Computed values

Q: What does anisotropic Eliashberg theory in PBEsol give for ZrNbAs (I4/mmm, no. 139)?
A: The T$_c$ (aniso. Eliashberg) is 3.2 K.

Task: estimate the anisotropic Eliashberg theory in PBEsol result for Pb3Sb2 (R-3m).
Answer: T$_c$ (aniso. Eliashberg) 1.2 K

Q: What does anisotropic Eliashberg theory in PBEsol give for ordered Zr$_{0.5}$Ti$_{0.5}$Al$_3$ (Fm$\bar{3}$m, no. 225)?
A: The T$_c$ (aniso. Eliashberg) is 0.3 K.

Q: What does anisotropic Eliashberg theory in PBEsol give for CaLaMg$_2$ (Fm$\bar{3}$m, no. 225)?
A: The T$_c$ (aniso. Eliashberg) is 0.3 K.

Q: What does anisotropic Eliashberg theory in PBEsol give for SrTl$_2$ (P6$_3$/mmc, no. 194)?
A: The T$_c$ (aniso. Eliashberg) is 0.0 K.

Q: What does anisotropic Eliashberg theory in PBEsol give for LiAuSn (P6$_3$/mmc, no. 194)?
A: The T$_c$ (aniso. Eliashberg) is 1.2 K.

Task: estimate the anisotropic Eliashberg theory in PBEsol result for TiP (titanium phosphide) (P6$_3$/mmc, no. 194).
Answer: T$_c$ (aniso. Eliashberg) 0.0 K

Q: What does anisotropic Eliashberg theory in PBEsol give for LiPdSb (F-43m)?
A: The T$_c$ (aniso. Eliashberg) is 1.0 K.

Task: estimate the anisotropic Eliashberg theory in PBEsol result for SrRhAs (P2$_1$3, no. 198).
Answer: T$_c$ (aniso. Eliashberg) 0.0 K

Task: estimate the anisotropic Eliashberg theory in PBEsol result for Y$_5$GaAl$_2$Si$_7$ (P$\bar{6}$m2, no. 187).
Answer: T$_c$ (aniso. Eliashberg) 3.4 K

Q: What does anisotropic Eliashberg theory in PBEsol give for TiBe$_5$ (P6/mmm, no. 191)?
A: The T$_c$ (aniso. Eliashberg) is 0.2 K.

Task: estimate the anisotropic Eliashberg theory in PBEsol result for HfP (hafnium phosphide) (Fm$\bar{3}$m, no. 225).
Answer: T$_c$ (aniso. Eliashberg) 3.6 K

Q: What does anisotropic Eliashberg theory in PBEsol give for La$_3$Mg (Pm$\bar{3}$m, no. 221)?
A: The T$_c$ (aniso. Eliashberg) is 6.6 K.

Task: estimate the anisotropic Eliashberg theory in PBEsol result for Ti2MoAl (Fm-3m).
Answer: T$_c$ (aniso. Eliashberg) 0.6 K

Task: estimate the anisotropic Eliashberg theory in PBEsol result for ErNb$_4$C$_5$ (R$\bar{3}$m, no. 166).
Answer: T$_c$ (aniso. Eliashberg) 10.4 K

Q: What does anisotropic Eliashberg theory in PBEsol give for half-Heusler MgNiBi?
A: The T$_c$ (aniso. Eliashberg) is 0.0 K.

Task: estimate the anisotropic Eliashberg theory in PBEsol result for LaMg$_3$ (Fm$\bar{3}$m, no. 225).
Answer: T$_c$ (aniso. Eliashberg) 0.0 K

Q: What does anisotropic Eliashberg theory in PBEsol give for TiNbCN (P4/mmm)?
A: The T$_c$ (aniso. Eliashberg) is 11.1 K.

Task: estimate the anisotropic Eliashberg theory in PBEsol result for inverse perovskite Sc$_3$InN.
Answer: T$_c$ (aniso. Eliashberg) 0.0 K

Q: What does anisotropic Eliashberg theory in PBEsol give for LuWRe (Imma, no. 74)?
A: The T$_c$ (aniso. Eliashberg) is 0.0 K.

Task: estimate the anisotropic Eliashberg theory in PBEsol result for MoSi2-type Ti2Pd (I4/mmm).
Answer: T$_c$ (aniso. Eliashberg) 0.0 K

Task: estimate the anisotropic Eliashberg theory in PBEsol result for PbPdTe (P2$_1$3, no. 198).
Answer: T$_c$ (aniso. Eliashberg) 0.0 K

Q: What does anisotropic Eliashberg theory in PBEsol give for Ti$_2$TaO (R$\bar{3}$m, no. 166)?
A: The T$_c$ (aniso. Eliashberg) is 1.3 K.

Task: estimate the anisotropic Eliashberg theory in PBEsol result for Ca$_2$SnGe$_2$ (P4/mbm, no. 127).
Answer: T$_c$ (aniso. Eliashberg) 0.9 K